{"compound": "Fe5MoGe2", "space_group": "P-4m2", "method": "DFT-r2SCAN", "computed bandgap energy [eV]": 0.00}
{"compound": "Mg₂GaSi", "space_group": "C2", "method": "DFT-HSE06", "computed bandgap energy [eV]": 0.00}
{"compound": "RbSrIrH₆", "space_group": "F4̄3m", "system": "on the lattice of CsSrIrH6", "method": "DFT-PBEsol", "computed bandgap energy [eV]": 2.98}
{"compound": "MoPdGe", "space_group": "P-62m", "method": "DFT-HSE06", "computed bandgap energy [eV]": 0.00}